{"formula": "Heusler Co₂VGa", "xc": "vdW-DF3-opt2", "spin moment of Co [μB]": 0.92, "spin moment of V [μB]": 0.22}
{"formula": "olivine cobalt(II) orthosilicate", "xc": "DFT-LDA", "spin moment of Co [μB]": 2.27, "experiment": "ordered moment = 3.87 μB (single crystal, for Co, Co1 site (4a), neutron diffraction)"}
{"formula": "inverse spinel cobalt gallate", "sg": "Imma, no. 74", "xc": "optB86b-vdW", "spin moment of Co [μB]": 2.45}
{"formula": "full-Heusler Co₂TiSi", "xc": "PBE0", "spin moment of Co [μB]": 1.42, "spin moment of Ti [μB]": 0.39}